crystal  symmetry  system  method  energy measured from that of the Pm ordering with an unlike-pair fraction of 36% [meV atom⁻¹]
Ga₈Te₅Se₃  No. 6  Pm order with 47% unlike pairs  rev-vdW-DF2  -5.216